formula  symmetry  case  method  remark  result
gas-phase reaction SbH2(NHtBu) → SbH + tBuNH2  -  -  r²SCAN-D4//PBE0-D3(BJ)  not checked against measurements  reaction enthalpy change, ΔH_rxn (298 K) 67.7 kJ/mol
CCO on Cu(111)  -  -  rev-vdW-DF2  -  net QTAIM charge on the adsorbate -0.63 e; adsorption-induced work function change at a coverage of one adsorbate per 0.9 nm² 0.42 eV; harmonic ν_max of the adsorbate 2073 cm⁻¹
clean W(110)  -  reaction SiH4 → SiH3* + H* (dissociative adsorption), surface supercell of 1.13 nm²  r²SCAN+rVV10  -  ZPE shift of the forward reaction barrier, from the adsorbed state -0.03 eV; zero-point correction to ETS, with the separated reactants as the zero of energy -0.04 eV; zero-point energy correction to the adsorption energy before reaction -0.01 eV; zero-point vibrational contribution to the energy of reaction, with the separated reactants as the zero of energy and the product as the final state -0.02 eV
4H-silicon carbide  -  Cl-B pair (Cl_C–B_Si), 4H polytype, charge 0, C1 symmetry, atom: the defect's B, with 3 C as neighbours  HSE06 at r²SCAN's lattice  -  Einstein frequency along the stiffest axis (all other atoms fixed) 765 cm⁻¹
wurtzite GaN  P63mc  B on Ga's site next to a vacancy of Ga, charge -2, spin 1/2, about C1 symmetry, nucleus: Ga with 4 N at 1.94 to 2.00 Å, 3.25 Å from the atom with the most spin  PBEsol on HSE06 geometries  -  e²qQ/h for ⁶⁹Ga -6.88 MHz; spin-up minus spin-down electron count in the atom's Voronoi cell -0.001 electrons
gaseous NbOF  -  name: fluorooxoniobium  ωB97M-V//ωB97X-D3(BJ)  not checked against measurements  VIE 8.02 eV; adiabatic ionization potential 7.92 eV
SiO2 (amorphous) on Ga2O3(-201) (β phase)  -  O atom (bonded to 1 Si at 1.66 Å and 3 Ga at 2.21 to 2.27 Å; 1.0 Å into the β-Ga2O3 from the interface) in a stack  HSE06 ΔSCF  atoms' shifts narrowly missed their lab check; one small model of the interface  O 1s binding energy shift with respect to the average peak position within the β-Ga2O3 0.45 eV
CoCl2(10-14) slab  -  reaction Co(CO)* + 2 Cl* → Co vacancy + CoCl2(CO)(g) at a top Co atom (originally bonded to 5 Cl), cell area 1.49 nm²  ωB97M-V//r²SCAN+rVV10  not checked against measurements; another spin state is close in energy  energy change on desorption of the etch product 3.63 eV
Ca-V co-doped wurtzite AlN with 8.33% Ca and 4.17% V on the cation sites  -  stress-free, Al42Ca4V2N48 SQS supercell, one configuration  r²SCAN+rVV10  -  average Born dynamical charge of N transverse to the c axis -2.57 e; mean Z*zz of N (z ∥ c) -2.73 e
pair of neutral B and Hf atoms in vacuum  -  energy: CM frame, scattering: classical, potential: repulsive part, state: lowest found  scalar-relativistic CCSD(T)  not checked against measurements; less sure, as one determinant describes the pair poorly  momentum-transfer cross section at 100 eV 2.48 Å²; momentum-transfer cross section at 300 eV 1.45 Å²; momentum-transfer cross section at 1000 eV 0.698 Å²; momentum-transfer cross section at 3000 eV 0.318 Å²
gas-phase dissociation InCl2(OEt) → InCl(OEt) + Cl  -  -  ωB97M-V//ωB97X-D3(BJ)  not checked against measurements  dissociation energy at 0 K 3.75 eV
elementary step PH* → H* + P* over the silicon-terminated (10-11) facet of hexagonal MoSi2  -  -  RPBE//rev-vdW-DF2  the top lies below the separated reactants or products  activation energy from the adsorbed reactant -0.04 eV
pair of neutral Li and Ru atoms in vacuum  -  lowest electronic state found, relative to the separated-atom limit  scalar-relativistic Hartree-Fock  not checked against measurements  energy relative to the separated atoms at R = 0.8 Å 64.47 eV; energy relative to the separated atoms at R = 0.9 Å 40.50 eV; energy relative to the separated atoms at R = 1 Å 25.78 eV; energy relative to the separated atoms at R = 1.1 Å 16.88 eV; energy relative to the separated atoms at R = 1.2 Å 11.50 eV; energy relative to the separated atoms at R = 1.3 Å 7.866 eV
the gas-phase reaction GaI → Ga + I  -  -  r²SCAN-D4//PBE0-D3(BJ)  not checked against measurements; spin-orbit coupling is treated only roughly  enthalpy of bond dissociation at 298 K 334.1 kJ/mol
compacted SiO2 glass  -  one H2 molecule, deepest energy well in a single cell, centered 2.64 Å from the closest atom of the undisturbed matrix, with a closest contact of 2.47 Å between H and O  rev-vdW-DF2 on r²SCAN+rVV10 geometries  not checked against measurements; the glass is a bond-switching model  solution energy (relative to the free gas, negative if bound) -0.02 eV
Mo single atom on pristine 1T-phase HfS2 monolayer, free-standing  -  at the top of the penetration barrier  r²SCAN+rVV10  -  sheet distortion energy (E_dist) 4.50 eV